* cubic Mo (Im-3m), isolated 2.9 nm thick (110) slab, 13 ML, T = 300 K, I ∥ [1-1-1]: RPBE on rescaled r2SCAN geometries (remark: not checked against measurements) ballistic conductance per unit width 47.4 G₀/nm, ballistic conductance per unit cross-sectional area 1.26 ×10¹⁵ S/m², ratio of ballistic conductance per cross-sectional area to that of the bulk 1.03, conductivity normalised by its bulk value at the same constant τ 0.895
* CaC2-type YC2, r²SCAN geometry: PBEsol + Boltzmann transport with a constant mean free path (remark: the same calculation in r2SCAN missed its lab check) ordinary Hall coefficient R0 at 295 K in a weak field parallel to a (negative for electron-like carriers) -3.60 ×10⁻¹⁰ m³/C, low-field ordinary Hall coeff. (295 K, B ∥ c, n-type negative) -2.29 ×10⁻¹⁰ m³/C, ordinary RH at 295 K (low-field limit, directional average, negative if electron-like) -3.16 ×10⁻¹⁰ m³/C
* gas-phase dissociation MoCpH(CO)2⁻ → MoCpH(CO)⁻ + CO: ωB97M-V//ωB97X-D3(BJ) (remark: not checked against measurements; a ground state's spin is unsure) ΔE_diss(0 K) 2.41 eV
* P63mc phase of ZnO incorporating 1.2×10²¹ Si atoms per cm³ in place of 2.78% of its Zn atoms, neutral dopants in a periodic supercell, undoped r2SCAN lattice parameters, without SOC: LAK on r2SCAN geometries (remark: not checked against measurements) zone-folding-corrected Fermi velocity ratio vF(doped)/vF(undoped band) 0.99, fraction of spectral weight remaining in the unfolded band at the Fermi surface (FS) 96 %, relative Si weight in the band's Fermi-surface states 0.7 %, band weight on replaced host atom (undoped, at FS) 1.2 %
* gaseous BBr, name: boron monobromide: ωB97M-V//ωB97X-D3(BJ) B(2s) character of the hole left by vertical ionisation 55 %, B(2p) character of the hole left by vertical ionisation 23 %, Br(4p) character of the hole left by vertical ionisation 17 %, ionized-orbital character not attributable to occupied free-atom shells (vertical ionization) 5 %, RMS radius of the vertically ionized orbital 1.5 Å
* the gas-phase dissociative ionization e⁻ + CH2FCHF → CH2FCH⁺ (rearranged) + F + 2 e⁻, parent molecule: 1,2-difluoroethyl radical: B2GP-PLYP-D3(BJ)//ωB97X-D3(BJ) (remark: not checked against measurements) 0 K thermochemical threshold energy 12.07 eV
* tetragonal (P42/nmc) phase of HfO2 with cation-site Al on 12.5% of cation sites and anion-site F on 6.25% of anion sites, no applied stress, one SQS realization with cell contents Hf28Al4O60F4: r2SCAN+rVV10 (remark: the tetragonal cell is distorted, and is tetragonal only on average) Al effective coordination number 4.8, mean bond length around Al 1.849 Å, Hf effective coordination number 6.4, mean bond length around Hf 2.122 Å, O effective coordination number 3.1, mean bond length around O 2.080 Å
* amorphous In-Ga-Zn oxide (In:Ga:Zn = 1:1:2), Ga atom (neighbours O at 1.83, 1.83, 1.85 and 1.89 Å; nearest metal Ga at 2.87 Å; 2.71 Å from the defect) at interstitial H (charge 0; as H on metal; nearest metals Zn at 1.8 Å, Ga at 2.7 Å, Zn at 2.9 Å, In at 2.9 Å and In at 3.2 Å): r²SCAN (remark: a learned potential made the glass; the structure isn't a minimum in HSE06; this method's Ga and In couplings were 30 to 70% too small in two measured radicals; the isotropic part lacks core polarization; this form is never the stable one in HSE06) ⁶⁹Ga isotropic hyperfine coupling constant -22.1 MHz, ⁶⁹Ga principal HFCC (smallest in magnitude) -21.6 MHz, principal ⁶⁹Ga hyperfine coupling constant of intermediate magnitude -22.2 MHz, ⁶⁹Ga HFC tensor principal value of greatest magnitude -22.6 MHz
* amorphous AlOF, reaction Al* + 3 F* + 2 H2(g) → Al vacancy + AlH2F(g) + 2 HF(g) at a top Al atom (originally bonded to 4 F and 2 O), in a rebuilt form of the surface, 1.39 nm² cell: r2SCAN+rVV10 (remark: this method missed its lab check on which materials etch; one site of one small amorphous model) overall reaction energy per removed atom 9.05 eV
* Al_Zr–V_O complex at the 180° (100) domain wall in orthorhombic Pca2_1 ZrO2, with the tetragonal pattern reversed and the polar layers in register, charge +1, defect at (0, 0, 0) and (-0.25, -0.25, 0.25) of the non-polar parent's cell, 3-fold O site, one defect per 51 Å² of wall, wall moving with oxygen crossing the cation plane: r2SCAN on r2SCAN+rVV10 geometries (remark: not checked against measurements) clean-wall barrier for an equal wall area 0.071 eV
* zincblende GaAs (F-43m), N in an interstitial position, 0 charge state, S = 1/2, near-C2v symmetry: DD-PBE0 on HSE06 geometries summed spin population Σρ(As) 0.82 electrons, summed spin population Σρ(Ga) 0.11 electrons, summed spin population Σρ(N) 0.07 electrons
* slab of Ge(111) whose top-layer atoms are each capped with one H, etch step (*Ge)3GeH + CF2(g) → (*Ge)2GeH-CF2-*Ge (CF2 inserting into the Ge-Ge back bond), computational cell spanning 1.25 nm² in the surface plane: transition-state theory on r2SCAN+rVV10 (remark: this method missed its lab check on barriers) log base 10 of the number of barrier crossings per second per open site from the gas at 25 °C and 1 Torr -8.7, log base 10 of the number of barrier crossings per second per open site from the gas at 250 °C and 1 Torr -4.4, log base 10 of the number of barrier crossings per second per open site from the gas at 600 °C and 1 Torr -2.0, log10 of the elementary-step rate constant in s⁻¹ from the adsorbed state at T = 25 °C -0.6